Calculations on fluorinated anatase TiO2(001), with 4.7 terminal F per nm², after adsorbing 6.2 HF per nm² (1.28 nm² cell) with r2SCAN+rVV10 (remark: a rebuilt layer, which a real surface needn't reach; from a provisional projection) yield a mean F-Ti ICOHP for added F bonded to 2 Ti of -3.44 eV and an avg. F-Ti bond order from ICOBI, added F on 2 Ti of 0.39.